{"formula": "CaZnAsCl", "case": "sheet", "xc": "DFT-LDA", "conduction band minimum below the vacuum level [eV]": 4.32}
{"formula": "MoNi₂Zn", "case": "(110) slab, approximately 7 Å thick, with W on the outermost Mo sites", "xc": "DFT-LDA", "work function φ [eV]": 4.49}